DFT results

Compound, Symmetry, Case, experimental value, Functional, Remark, Result
Ta2VC3, P-3m1, uniaxially strained by -1.6% along [0001], -, DFT (PBE), -, density of electronic states g(E) within roughly 0.2 eV on either side of the Fermi level 0.410 states/eV per atom; E_strained − E_unstrained 3.728 meV atom⁻¹; longitudinal stress in uniaxial tension (+) or compression (−) -7.000 GPa
TiSSe, P3m1, -, -, PBE+D3(BJ), -, density of electronic states g(E) within roughly 0.2 eV on either side of the Fermi level 0.252 states/eV per atom; average Fermi velocity 3.672 10⁵ m/s; Voigt–Reuss–Hill shear modulus 30.82 GPa; Hill Young's modulus EH 74.33 GPa; elastic stiffness c11 125.3 GPa; elastic stiffness c12 26.51 GPa
bcc elemental iron, -, -, "shear modulus 82 GPa (α, 293 K), Young's modulus 207 GPa (α, bcc, 298 K), C11 243.1 GPa (bcc)", r2SCAN meta-GGA, -, density of electronic states g(E) within roughly 0.2 eV on either side of the Fermi level 0.737 states/eV per atom; average Fermi velocity 4.499 10⁵ m/s; spin polarisation in the vicinity of the Fermi level -66.70 %; Voigt–Reuss–Hill shear modulus 68.50 GPa; Hill Young's modulus EH 182.5 GPa; elastic stiffness c11 230.3 GPa
Mg3CuO4, Pm-3m, -, -, SCAN, -, density of electronic states g(E) within roughly 0.2 eV on either side of the Fermi level 0.168 states/eV per atom
Pd4GeTi, P-6m2, under 6 GPa pressure, -, SCAN, -, density of electronic states g(E) within roughly 0.2 eV on either side of the Fermi level 0.656 states/eV per atom
W2Si, I4/mcm, keeping the Ta2Si lattice, -, optB88-vdW, -, density of electronic states g(E) within roughly 0.2 eV on either side of the Fermi level 0.682 states/eV per atom
W3Se4Te2, P3m1, -, -, LAK, -, density of electronic states g(E) within roughly 0.2 eV on either side of the Fermi level 0.314 states/eV per atom
C15 CaNi2, -, biaxially strained by +2.4% in the (001) plane, -, r2SCAN meta-GGA, -, density of electronic states g(E) within roughly 0.2 eV on either side of the Fermi level 0.897 states/eV per atom
CdGePCl, P3m1, keeping the CdSnPCl lattice, -, optB88-vdW, -, density of electronic states g(E) within roughly 0.2 eV on either side of the Fermi level 0.282 states/eV per atom
PtCoSi4, R-3m, -, -, DFT (PBE), -, density of electronic states g(E) within roughly 0.2 eV on either side of the Fermi level 0.198 states/eV per atom
Pb2GeSi5, Cm, uniaxially strained by -2% along [010], -, r2SCAN+rVV10, -, density of electronic states g(E) within roughly 0.2 eV on either side of the Fermi level 0.072 states/eV per atom
TaAgCo2, P4/mmm, keeping the TaRuCo2 lattice, -, DFT (PBE), doubtful, density of electronic states g(E) within roughly 0.2 eV on either side of the Fermi level 0.311 states/eV per atom
NbTaSi2, Pmm2, -, -, DFT-LDA, -, density of electronic states g(E) within roughly 0.2 eV on either side of the Fermi level 0.390 states/eV per atom; average Fermi velocity 6.758 10⁵ m/s
Fe2PCl, P3m1, keeping the Co2PCl lattice, -, DFT (PBEsol), -, density of electronic states g(E) within roughly 0.2 eV on either side of the Fermi level 0.762 states/eV per atom; spin polarisation in the vicinity of the Fermi level -67.28 %; maximum site-projected spin moment 2.808 μ_B
YTiGe, P4/nmm, biaxially strained by +1.2% in the (001) plane, -, DFT (PBEsol), -, density of electronic states g(E) within roughly 0.2 eV on either side of the Fermi level 1.056 states/eV per atom; E_strained − E_unstrained 2.948 meV atom⁻¹; average in-plane stress (tensile positive) 2.247 GPa
Pd3In5Al, P3m1, -, -, DFT (PBE), -, density of electronic states g(E) within roughly 0.2 eV on either side of the Fermi level 0.358 states/eV per atom
Co2Pd, P4/mmm, on the lattice of Co2Cu, -, DFT (PBEsol), -, density of electronic states g(E) within roughly 0.2 eV on either side of the Fermi level 1.496 states/eV per atom; average Fermi velocity 2.695 10⁵ m/s; spin polarisation in the vicinity of the Fermi level -74.52 %; maximum site-projected spin moment 1.755 μ_B
CoNiSi4, P4/mmm, -, -, r2SCAN meta-GGA, -, density of electronic states g(E) within roughly 0.2 eV on either side of the Fermi level 0.181 states/eV per atom
RhCu, Cmmm, -, -, r2SCAN meta-GGA, -, density of electronic states g(E) within roughly 0.2 eV on either side of the Fermi level 1.198 states/eV per atom; average Fermi velocity 3.656 10⁵ m/s
KNa3Ga6, I4mm, -, -, DFT (PBEsol), "doubtful: the k-mesh, or the interpolation on it, may be too coarse", density of electronic states g(E) within roughly 0.2 eV on either side of the Fermi level 0.070 states/eV per atom
Pt6Si2Ge, P-6, -, -, DFT (PBEsol), -, density of electronic states g(E) within roughly 0.2 eV on either side of the Fermi level 0.204 states/eV per atom
TiTaSi2, Pmm2, keeping the TiMoSi2 lattice, -, r2SCAN meta-GGA, -, density of electronic states g(E) within roughly 0.2 eV on either side of the Fermi level 0.470 states/eV per atom; average Fermi velocity 5.405 10⁵ m/s
LiAg2, Fd-3m, biaxially strained by +2% in the (001) plane, -, WC, -, density of electronic states g(E) within roughly 0.2 eV on either side of the Fermi level 0.321 states/eV per atom
Li4Mg2PbSn, R-3m, -, -, r2SCAN meta-GGA, -, density of electronic states g(E) within roughly 0.2 eV on either side of the Fermi level 0.203 states/eV per atom
Li4MoO4, I4/m, -, -, DFT (PBE), -, density of electronic states g(E) within roughly 0.2 eV on either side of the Fermi level 0.292 states/eV per atom; spin polarisation in the vicinity of the Fermi level 71.98 %; maximum site-projected spin moment 0.547 μ_B
rock-salt TaC, Fm-3m, -, -, DFT-LDA, -, density of electronic states g(E) within roughly 0.2 eV on either side of the Fermi level 0.325 states/eV per atom; average Fermi velocity 9.336 10⁵ m/s
CoFe, Pm-3m, -, "ordered moment 3.05 μB (ordered CsCl type, for Fe, approximate)", rSCAN, -, density of electronic states g(E) within roughly 0.2 eV on either side of the Fermi level 0.279 states/eV per atom; spin polarisation in the vicinity of the Fermi level -4.24 %; maximum site-projected spin moment 3.167 μ_B
Ga3AlN3P, P3m1, -, -, vdW-DF-C09, -, density of electronic states g(E) within roughly 0.2 eV on either side of the Fermi level 0.054 states/eV per atom
PbBi, Pm-3m, -, -, DFT (PBE), -, density of electronic states g(E) within roughly 0.2 eV on either side of the Fermi level 0.623 states/eV per atom; average Fermi velocity 11.03 10⁵ m/s
TaWCr2P4, Amm2, +2.25% shear strain between [100] and [010], -, DFT (PBEsol), -, density of electronic states g(E) within roughly 0.2 eV on either side of the Fermi level 0.445 states/eV per atom; E_strained − E_unstrained 4.155 meV atom⁻¹; τ 4.387 GPa
Au2In, P63/mmc, at 2.5 GPa, -, rSCAN, -, density of electronic states g(E) within roughly 0.2 eV on either side of the Fermi level 0.254 states/eV per atom
WC-type tantalum(III) nitride, -, -, TaN (hexagonal): Young's modulus 590 GPa, DFT (PBE), -, density of electronic states g(E) within roughly 0.2 eV on either side of the Fermi level 0.034 states/eV per atom; Voigt–Reuss–Hill shear modulus 240.2 GPa; Hill Young's modulus EH 582.8 GPa; elastic stiffness c11 634.1 GPa; elastic stiffness c12 201.7 GPa; elastic stiffness c13 143.0 GPa